## surface reaction Ti(C2H5)I3* → Ti(C2H4)I3* + H* on the Al-terminated γ-TiAl(110) surface
optB88-vdW//rev-vdW-DF2 results
remark: this method puts whole depositions too far uphill
reaction energy (each species adsorbed separately): 0.06 eV

## H-passivated Si(100)-2×1 with each dimer atom bonded to one H, reaction Si-H* + Si3H8 → Si-SiH(SiH3)2* + H2, 1.18 nm² cell
r2SCAN+rVV10 results
remark: not checked against measurements
reaction energy (from the separated reactants to the adsorbed products): -0.53 eV
reaction energy (from the separated reactants to the separated products): -0.47 eV
desorption energy of the gaseous product: 0.06 eV

## reaction MoCp2* + O* → Mo(cyclo[CCHCHCHCH])(Cp)* + OH* on Mo(111)
rev-vdW-DF2 results
remark: this method puts whole depositions too far uphill
reaction energy (each species adsorbed separately): 0.43 eV

## amorphous Si3N4 film surface with NH2 and NH site densities of 4.3 and 4.3 nm⁻², respectively, reaction [C2H3O2]* + Mo(NtBu)2(NMe2)2 → NMe2* + [C2H3O2]Mo(NtBu)2(NMe2) (Mo(NtBu)2(NMe2)2 = bis(tert-butylimido)bis(dimethylamido)molybdenum) at a full inhibitor layer of acetic acid (bound by AcOH + NH2* → C2H3O2* + NH3; 4.3 per nm²), less one molecule per cell,, 1.16 nm² cell
rev-vdW-DF2//r2SCAN+rVV10 results
remark: not checked against measurements; its edge-sharing tetrahedra may be unusually reactive; one patch of a glass that a learned potential made; the slab has a lower form
reaction energy (from the separated reactants to the adsorbed products): -0.92 eV
reaction energy (from the separated reactants to the separated products): -0.31 eV

## the reaction CH2NCH* → CH2N* + CH* on Ru/Si-terminated CsCl-type RuSi(110)
optB88-vdW//rev-vdW-DF2 results
remark: not checked against measurements
reaction energy (each species adsorbed separately): -0.45 eV

## OH-terminated amorphous SiO2 (4.1 OH nm⁻²), reaction [C4H7O2]* + MoCl5 → Cl* + [C4H7O2]MoCl4 at a full inhibitor layer of butanoic acid (bound by nPrCOOH + OH* → C4H7O2* + H2O; 3.4 per nm²), 1.45 nm² cell
optB88-vdW//r2SCAN+rVV10 results
remark: not checked against measurements; one patch of a glass that a learned potential made; the slab has a lower form
reaction energy (from the separated reactants to the adsorbed products): -1.19 eV

## WBr5* + SiH3* → WBr4* + SiH3Br* step on the (112) surface of tetragonal WSi2 with Si termination
RPBE//rev-vdW-DF2 results
remark: this method puts whole depositions too far uphill; the surface itself rearranges
reaction energy (each species adsorbed separately): 0.72 eV

## reaction Ta((CH3)3CN)(N(CH3)2)3(NH)* + H* → Ta((CH3)3CN)(N(CH3)2)2(NH)* + HN(CH3)2* on N-terminated ε-TaN(10-11)
rev-vdW-DF2 results
remark: this method puts whole depositions too far uphill
reaction energy (each species adsorbed separately): -0.55 eV

## clean Ru(0001), reaction [C2H5S]* + HfCl4 → Cl* + [C2H5S]HfCl3 at a full inhibitor layer of ethanethiol (bound by EtSH → C2H5S* + ½ H2; 6.3 per nm²), less one molecule per cell,, 1.57 nm² cell
optB88-vdW//r2SCAN+rVV10 results
remark: not checked against measurements
reaction energy (from the separated reactants to the separated products): 1.20 eV

## the reaction Ti(CH3)2(Cp)* → Ti(CH3)(Cp)* + CH3* on N/Ti-terminated TiN(100)
optB88-vdW//rev-vdW-DF2 results
remark: this method puts whole depositions too far uphill
reaction energy (each species adsorbed separately): 0.59 eV

## cleavage of hydrogen from surface-bound CH3CH2CH, with CH3CH2C and H both staying adsorbed, on NiSi2(111) terminated by silicon
r2SCAN+rVV10//rev-vdW-DF2 results
remark: not checked against measurements
reaction energy (each species adsorbed separately): 0.61 eV

## Al(CH3)3* → Al(CH3)2* + CH3* on the Al/Sc-terminated Al3Sc(111) surface with 16.4 preadsorbed Al atoms/nm², 1.16 nm² cell
RPBE//rev-vdW-DF2 results
remark: this method puts whole depositions too far uphill; the surface itself rearranges; an adsorbed state may be short-lived; the layer rearranges into a lower form than its reference
reaction energy (each species adsorbed separately): -0.17 eV